Computed values

## hexagonal ordered Ba0.5Sr0.5Au5 in P6/mmm
DFT (PBEsol) results
volume: 21.0 Å³ per atom

## tr6-CaGe2
MACE-MPA-0 (machine-learned potential) results
elastic constant C44: 37.30 GPa
Poisson's ratio (Hill average): 0.253
longitudinal speed of sound in a polycrystal: 4.772 km/s
transverse speed of sound in a polycrystal: 2.744 km/s
elastic Debye temperature: 316.0 K

## orthorhombic Li3PSeS3 in Aem2
DFT (PBE) results
remark: doubtful
mean electron effective mass: 1.29 electron masses

## In2GeSiO7 in Cm, -2% uniaxial strain along [010]
DFT (PBEsol) results
longest distance from Si to its first shell of neighbours: 1.653 Å
mean transverse strain: 0.701 %

## monoclinic ordered MgSi0.5Ge0.5O3 in Cm, sheared by +1.12% between the [010] and [100] axes
DFT (PBEsol) results
energy relative to the unstrained cell: 0.080 meV/atom
shear stress: 0.234 GPa

## PtNiSi4 in R-3m
DFT (PBEsol) results
formation energy: -0.46 eV per atom

## Bi2SbAsSe3Te3, nanosheet, +2% in-plane biaxial strain
HSE06 hybrid DFT results
calculated band gap: 0.99 eV

## monoclinic CSiGe in Cm
r²SCAN+SOC results
density of states within about 0.2 eV of the Fermi level: 0.138 states/eV per atom

## rhombohedral B6N5As in R32
HSE06@PBE results
calculated smallest direct gap: 2.492 eV

## CdHgS2 in P3m1, +1.6% biaxial strain in the (10-10) plane
PET-MAD-S 1.6 (machine-learned potential) results
volume: 26.1 Å³ per atom

## trigonal PbGe5C2 in P3m1, under 16 GPa
DFT (PBEsol) results
change in volume: -12.84 %

## tetragonal Co3Pt2Ni3 in P-4m2, (001) biaxial strain, ε = -1%
CHGNet 0.3.0 (machine-learned potential) results
volume: 12.1 Å³ per atom

## orthorhombic PtSn4 in Ccce, (001) biaxial strain, ε = +1%
rev-vdW-DF2 results
remark: doubtful
energy relative to the unstrained cell: 1.561 meV/atom

## orthorhombic TaNbO5 in Cmcm
MACE-MPA-0 (machine-learned potential) results
volume: 19.3 Å³ per atom

## monoclinic Pb7SSe3Te3 in Cm
mBJ results
calculated smallest direct gap: 1.017 eV

## cubic ZrPtGe in F-43m
PET-OMat-S+D3(BJ) (machine-learned potential) results
formation energy: -1.00 eV per atom